Pt3Cd (space group Cmmm), (010) surface, ending in half a plane of Pt over PtCd by r²SCAN => tensile surface stress averaged over directions 1.6 N/m